DFT results

| crystal | case | method | remark | result |
|---|---|---|---|---|
| CH2CHCO* → CHCHCO* + H* on Co(0001) | - | harmonic transition-state theory on RPBE//rev-vdW-DF2 | - | 200 °C forward rate constant, log10(k/s⁻¹) 9.2; 300 °C forward rate constant, log10(k/s⁻¹) 9.9; 400 °C forward rate constant, log10(k/s⁻¹) 10.5; log10 k_b (s⁻¹ per site, unit coverages) at 300 °C 8.3 |
| reaction RuCp2* + O* → Ru(Cp)* + cyclo[CH(O)CHCHCHCH]* on Ru(0001) precovered with 5.0 O per nm² | cell cross-section 1.59 nm^2 | harmonic transition-state theory on rev-vdW-DF2 | this method missed its lab check on clean surfaces' barriers; a lower path, on which other bonds change too, may exist; the barrier may be too low, as DFT didn't follow the whole path; only an estimate, as no saddle converged; may be too fast, as any rise to the separated fragments isn't counted | log10 k_fwd (s⁻¹ per site, unit coverages) at 200 °C -7.3; log10 k_fwd (s⁻¹ per site, unit coverages) at 300 °C -3.7; log10 k_fwd (s⁻¹ per site, unit coverages) at 400 °C -1.3 |